With HSE06 (partly with r2SCAN force constants) + T-matrix and Boltzmann transport, we obtain for the point defect Mn$_{\mathrm{i}}$ in zinc-blende carborundum (1 × 10^20 defects per cm^3, each with charge +2 and 5 unpaired electrons, no phonon scattering by free carriers) (remark: the same calculation in r2SCAN missed its lab check on dopants that give free carriers; the defect's scattering is probably a little low; leaves out scattering by the defect's spin or reorientation; may not be converged in the phonon mesh) a lattice thermal conductivity κ$_L$ at 200 K of 330 W m-1 K-1, a lattice thermal conductivity κ$_L$ at 400 K of 178 W m-1 K-1 and a lattice thermal conductivity κ$_L$ at 600 K of 128 W m-1 K-1.
With r2SCAN+rVV10//rev-vdW-DF2, we obtain for the reaction Ir(EtCp)(cod)* → Ir(EtCp)* + cod* on Ir(111) precovered with 0.6 (EtCp) per nm² (1.61 nm² cell, cod: 1,5-cyclooctadiene) (remark: the same calculation in rev-vdW-DF2 missed its lab check on clean surfaces' barriers; a lower path, on which other bonds change too, may exist; DFT didn't follow the whole path; it binds differently on the clean surface; the clean surface's value is doubtful) a change in apparent activation energy relative to the clean surface, both measured from the gas phase of 0.49 eV.
With rev-vdW-DF2//r2SCAN+rVV10, we obtain for the etch step (*Si)2(*SiH)Si(OH) + HF(g) + HF(g) → (*Si)2SiF(OH) + *SiH2 + HF(g) (HF breaking the Si-Si dimer bond, with a second HF as the proton's relay) on Si(100)-(2×1), with one OH and one H on each dimer, and every OH on the same side of the row (1.18 nm² cell) (remark: r2SCAN+rVV10 missed its lab check on barriers; a higher saddle may lie on the way; the surface is metastable, as it has a lower form) an E$_a$ from the adsorbed state of 1.83 eV, a saddle-point energy relative to the separated reactants of 0.42 eV and an E$_a$,rev (from the adsorbed products) of 2.20 eV.
Calculations on the COOH adsorbate on Rh(100) with r2SCAN+rVV10//rev-vdW-DF2 (remark: the same calculation in rev-vdW-DF2 missed its lab check) yield a formation energy taking H$_2$O(g), CH$_4$(g) and H$_2$(g) as reference states of 0.92 eV.
With DD-RSH-CAM, we obtain for interstitial Pt in InAl7N8 (space group Cm) (an ordered alloy) (remark: a lower state may be missing; this method missed its lab check on levels) a ZPL position for electron capture by a center of charge +1 of 3.37 eV, a reorganisation energy λ for electron capture by a centre of charge +1 of 1.13 eV, an average phonon energy ⟨ħω⟩ for electron trapping at a defect of charge +1 of 58 meV, a classical electron capture barrier ΔE$_b$ (initial charge +1) of 1.12 eV, a vertical emission energy for radiative electron capture by the +1 state of 2.25 eV and a spectral width of the emission at T = 300 K (e⁻ capture, initial q = +1) of 0.67 eV.
With LC-ωPBE-D3(BJ)/SMD//B3LYP-D4, we obtain for the oxidation of the Ge–Si bond in SiGe (modeled by the cluster GeH(SiH$_3$)$_2$-SiH$_3$) by H$_2$O$_2$ combined with NH$_3$ in aqueous solution (nonconcerted oxidation, 3 additional explicit H₂O, 1 M preformed etchant complex) (remark: this method missed its lab check) a G(reactant complex) − G(separated reactants) at 25 °C of 31.9 kJ mol⁻¹, a G(TS1) − G(separated reactants) for Si–O formation at 25 °C of 60.7 kJ mol⁻¹, a G(intermediate) − G(separated reactants) with the bond still intact at 25 °C of 53.8 kJ mol⁻¹, a Gibbs energy of the second transition state relative to the separated reactants (Ge-O forms, Ge-Si breaks, O-O breaks and 2 H transfers, 25 °C) of 105.4 kJ/mol and a Gibbs free energy change from the separated reactants to the product complex at 25 °C of -376.8 kJ mol⁻¹.
Calculations on Si on Hf's site next to Y on Hf's site in HfSiO4 (space group I41/amd) (charge 0, spin 1/2, about Cs symmetry, nucleus: Si with 4 O at 1.59 to 1.70 Å, 1.7 Å from the atom with the most spin) with hybrid DFT (HSE06) (remark: a lower, rearranged state exists; the isotropic part lacks core polarization) yield a smallest-magnitude principal value of the ²⁹Si hyperfine tensor of 28.4 MHz, a ²⁹Si A-tensor principal component of second-largest magnitude of 30.9 MHz and a largest-magnitude principal value of the ²⁹Si hyperfine tensor of 32.3 MHz.
With r2SCAN+rVV10, we obtain for the band of the Ge-Cl stretch of Cl bonded to Ge (9 modes per cell) on Ge(111) with each topmost Ge atom capped by a single Cl (slab model with a cell area of 1.2 nm²) an average interatomic distance in the bonds that stretch of 2.156 Å and a longitudinal interatomic force constant (Cartesian IFC) of the bond of 13.4 eV/Å².
With DFT (PBEsol), we obtain for Os_Ru at a basal <a>-type edge dislocation in elemental ruthenium (Ru) (space group No. 194) (1/3⟨11-20⟩(0001) slip system, line direction ξ = ⟨1-100⟩, 1 defect per 9.3 Å of line length) an Os nearest-neighbour distance in bulk of 2.63 Å and a net charge on the osmium atom from Löwdin population analysis, in the bulk of 0.24 e.
With rev-vdW-DF2, we obtain for subsurface interstitial H under the Al-terminated NiAl(100) surface (1.5 H atoms/nm², most stable site 2.15 to 4.3 Å deep) a largest shift in a host atom's position of 0.28 Å and a strain energy in the host matrix of 0.15 eV.
With r2SCAN molecular dynamics, we obtain for a recoiling O atom in SiO2 (α-quartz structure, bonded to 2 Si, 180-atom cell at 0 K, kicked about 3° off [10-10], 28° from pointing at a bonded neighbour, on a line that passes 0.8 Å from the Si atom 1.4 Å ahead, one trajectory after a recoil of 39.1 eV) a final number of oxygen vacancies (V_O) of 1, a final number of silicon vacancies (V_Si) of 0.00, a total number of atoms left in interstitial, off-lattice or antisite positions of 4, a number of same-species replacements of 0.00 and a final distance of the primary recoil atom from its original lattice site of 3.8 Å.
With LAK on r2SCAN geometries, we obtain for an O atom (neighbours Zn at 1.86 Å (which has 2 O), Zn at 1.94 Å (4 O), In at 2.06 Å (5 O); 3.39 Å from the defect) at an O vacancy holding one H (charge -1; as H on metal; the missing O was bonded to 1 In and 3 Zn; nearest metals Zn at 1.7 Å, Zn at 1.9 Å, Zn at 2.0 Å, In at 2.4 Å and Zn at 3.6 Å) in amorphous phase of In-Ga-Zn-O with 1:1:4 cation stoichiometry (remark: such values missed their lab check; a learned potential made the glass; it may ionize in a larger cell; metals trap two of the electrons, and in HSE06 such forms are almost never as stable as charge +1; includes a lasting rearrangement of the glass) a C_Q(¹⁷O) of 3.92 MHz and an asymmetry η$_Q$ of the quadrupole coupling tensor of 0.76.
Calculations on reacted HBr (split into Br (on Al) and H (on O)) on Al$_2$O$_3$ (amorphous, bare surface) (at a coverage of 0.90/nm²) with r2SCAN on r2SCAN+rVV10 geometries (remark: one small patch, and a learned potential made the glass; other products may be lower) yield an adsorption-induced vacuum level shift ΔE$_{vac}$ (relative to the surface without adsorbate) of 0.22 eV.
Calculations on the sublimation 1/4 Ag4(C10H17N2)4(s) → AgC10H17N2(g) (C10H17N2 has SMILES CC1(C)CC2CC(C)(C)[N-]C2=N1) (molecular crystal, space group Fddd, 2 formula units per primitive cell, an ordered model of a disordered crystal) with r2SCAN+rVV10//rev-vdW-DF2 (remark: the same calculation in rev-vdW-DF2 missed its lab check on differences between like compounds) yield a static-lattice sublimation energy of 329.1 kJ mol⁻¹ and an enthalpy of sublimation at 298 K of 321.7 kJ mol⁻¹.
With HISS, we obtain for aluminum on the gallium site near the interface of a-Al$_2$O$_3$ on a-InGaZnO$_4$ (2.2 Å into the amorphous InGaZnO4 from interface 1, at a site bonded to 5 O, Fermi level at the VBM of amorphous InGaZnO4, against fcc Al and α-Ga) (remark: one site in one model; includes a wider rearrangement of the stack; a hybrid's energy for a metal is a doubtful reference; not checked against measurements) an E^f (q = +2) of -6.87 eV and an E^f (q = +1) of -4.45 eV.
With r2SCAN with half a core hole, we obtain for an O atom (neighbours Zn at 1.92 Å (which has 4 O), Zn at 1.94 Å (3 O), Zn at 2.05 Å (4 O), In at 2.14 Å (6 O); 2.52 Å from the defect) at an O vacancy (charge 0; the missing O was bonded to 2 In and 2 Zn; nearest metals Zn at 1.7 Å, In at 1.8 Å, In at 2.1 Å, Zn at 2.9 Å and Zn at 3.5 Å) in amorphous In-Zn oxide (In:Zn = 1:2) (remark: such values missed their lab check; a learned potential made the glass; it may ionize in a larger cell) a shift in the O K-edge absorption threshold with respect to the same atom without the defect of -0.31 eV and an E$_{centroid}$(with defect) − E$_{centroid}$(without defect) for the same atom's O K-edge absorption of -0.30 eV.
With ωB97M-V/SMD//B3LYP-D4 with no outer waters, we obtain for the [Ge(C$_2$O$_4$)$_3$]²⁻ anion in water (octahedral, singlet, ligand bound by 6 carboxyl O; ligand, in any protonation state: oxalate) an energy of the highest occupied molecular orbital of -10.420 eV, a lowest unoccupied MO energy (orbital may be spatially diffuse) of 0.535 eV, a solvation energy ΔE$_{solv}$ in implicit solvent of -613.0 kJ mol⁻¹ and a total dipole moment (COM origin) of 0.05 D.
With DD-r2SCAN, we obtain for Cd on Ga's site next to Mg on Ga's site in wurtzite GaN (space group P63mc) (net spin 2 μB at charge 0 and 1 μB at charge -1) (remark: from an extrapolated curve; such values missed their lab check) a relaxation energy in charge state 0, from the equilibrium geometry of charge state -1 of 0.31 eV and a mean number of phonons emitted (Huang–Rhys factor) on relaxing in charge state 0 from the charge -1 geometry of 7.3.
Calculations on the reaction CH2CHCCH* → CH2CHCC* + H* on Si/Ti-terminated C54-TiSi2(131) (axes a < b < c) with rev-vdW-DF2 (remark: this method missed its lab check) yield an E$_{TS}$ − E$_{IS}$, with the adsorbed reactant as initial state of 1.12 eV and an E$_{TS}$ − E(gas-phase reactant) of -2.43 eV.
With r2SCAN+rVV10, we obtain for the reaction Sn (adatom) + Si (top layer) → Sn (top layer) + Si (adatom) (an adatom's exchange into the top layer) on clean Si$_{0.75}$Ge$_{0.25}$(001)-(2×1) strained to Si (−1.0%) (2.36 nm² simulation cell) (remark: not checked against measurements; a spin crossing wasn't calculated; its electronic state is in doubt; one random arrangement of the alloy) a forward reaction barrier, E$_a$,fwd of 1.51 eV and an E$_a$,rev of 1.29 eV.
Calculations on an O atom (neighbours In at 2.13 Å (which has 5 O), In at 2.21 Å (5 O), In at 2.22 Å (6 O), In at 2.23 Å (6 O)) in amorphous In-Zn-O with In:Zn = 5:1 (defect-free, melt-quenched sample 7, broadened by 1 eV, energy scale aligned to the experimental peak of ZnO) with r2SCAN with a full core hole (remark: such values missed their lab check; a learned potential made the glass) yield an onset energy of the oxygen K-edge NEXAFS spectrum at the 0.25 Mb level of 531.54 eV, an O K-edge XAS centroid (528–548 eV) of 538.35 eV, an O K-edge XAS peak position (1st of 3 peaks) of 533.3 eV, an energy position of oxygen K-edge XANES peak 2 of 3 of 539.1 eV and an O K-edge absorption peak energy (3rd of 3 peaks) of 543.9 eV.
With r2SCAN+rVV10//rev-vdW-DF2, we obtain for the reaction AlH(CH3)2* → Al(CH3)2* + H* on Al-terminated RuAl(100) precovered with 1.9 chd per nm² (1.61 nm² cell, chd: 1,3-cyclohexadiene) (remark: the same calculation in rev-vdW-DF2 missed its lab check on clean surfaces' barriers; the program warned about an electronic state; the clean surface's cell may differ in width) a change in apparent activation energy relative to the clean surface, both measured from the gas phase of -0.11 eV.
Calculations on cyclic CH(SiI)CHCHCHCH adsorbed on Si-terminated Mo$_5$Si$_3$(110) with rev-vdW-DF2 (remark: this method missed its lab check; a bond is so stretched that an adsorbate may be little more than its pieces) yield an E$_{form}$ using HI, SiH$_4$, CH$_4$ and H$_2$ gases as references of 3.20 eV.
With r2SCAN with HSE06 band edges, we obtain for the point defect Zr$_{\mathrm{Zn}}$ in Mg1 O2 Zn1 (space group No. 26) (ordered alloy) (remark: a further charge may be stable) a highest thermodynamically stable charge state of 2 e and a q$_{min}$ (lowest stable charge state) of 1 e.
Calculations on an As dangling bond (backed by one As, one Ga and one In) near the interface of Al2O3 on As-terminated In0.5Ga0.5As(001) (1.4 Å into the In0.5Ga0.5As from interface 2, the lower As-terminated (001) face of In0.5Ga0.5As against Al2O3, total charge 0, reaction: among the atoms of As-H + HF, a step that breaks As-H, As-H and Al-F and forms As-F and H-H) with r2SCAN+rVV10 (remark: one path at one site in one model; the end is hardly a minimum; not checked against measurements) yield a final-state energy minus the summed energies of the separate neutral passivated site and gas-phase HF molecule of 0.29 eV.
With DFT (r2SCAN), we obtain for vacancy-assisted vanadium migration in pentatitanium trisilicide (Ti$_5$Si$_3$) (space group No. 193) (substituting for Ti, as a complex with a vacant Ti site) (remark: not checked against measurements; activation energies built on it missed their lab check) a diffusion barrier along [001] of 3.17 eV, an upper bound on the 3D migration barrier of 3.71 eV and a maximum saddle-point energy of the dopant-moving jumps, with the lowest dopant–vacancy pair as zero of 2.47 eV.
With r2SCAN+rVV10, we obtain for the reaction O-H* + InMe2(dmp) → O-InMe(dmp)* + CH4 (first ligand exchange; dmp = 3-dimethylaminopropyl) on hydroxylated bixbyite In$_2$O$_3$(111) (3.4 bridging OH nm⁻²) (1.78 nm² simulation cell) (remark: a bond of the adsorbed molecule has already changed) a zero-point correction to E$_{ads}$ before reaction of 0.01 eV.
With hybrid DFT (HSE06), we obtain for the Ta$_{\mathrm{Zr}}$-Al$_{\mathrm{Zr}}$ associate in monoclinic zirconium oxide (space group No. 14) (charge -1, spin 1/2, about C1 symmetry, nucleus: O with 1 Ta at 2.02 Å and 2 Zr at 2.08 to 2.11 Å, 2.02 Å from the atom with the most spin) a ¹⁷O principal hyperfine coupling constant (smallest in magnitude) of -4.13 MHz, an intermediate-magnitude principal value of the ¹⁷O hyperfine tensor of 7.64 MHz, a ¹⁷O principal hyperfine coupling constant (largest in magnitude) of 8.54 MHz and a core-polarization contribution to the ¹⁷O isotropic hyperfine coupling constant of 0.98 MHz.
Calculations on Ca on Sn's site in rutile SnO2 (space group P42/mnm) (charge +1, spin 3/2, about Cs symmetry, nucleus: Sn with 6 O at 1.99 to 2.15 Å, 2.15 Å from the atom with the most spin) with r2SCAN on HSE06 geometries (remark: the ground state is unsure) yield a Voronoi spin population of the atom of -0.008 electrons.
Calculations on the etch reaction SnF4(s) + 2 CH3CN(g) → SnF4(CH3CN)2(g) of SnF$_4$(s) (space group I4/mmm) with r2SCAN+rVV10 yield an overall energy of reaction per atom etched of 0.67 eV.
With DFT (PBEsol), we obtain for the band of the W-C stretch of CH bonded to two C and W (mixed with the skeletal bend at CH bonded to two C and three W; bend of CH bonded to two C and W; the higher in wavenumber of 2 such; one mode per cell) at the reacting site after the step RuCp2 → Ru(C5H5)* + C5H5* on uncovered (110) face of tungsten (slab model with a cell area of 1.1 nm²) (remark: the product may have lower forms) an average interatomic distance in the bonds that stretch of 2.132 Å.
With ωB97X-D3(BJ), we obtain for the post-reaction complex of the gas-phase protolysis RuF5 + H2O2 → Ru(OOH)F4 + HF (spin multiplicity 4) a r(H–F) for the bond made in the reaction of 0.96 Å and a H–F Mayer BO (bond made in the reaction) of 0.85.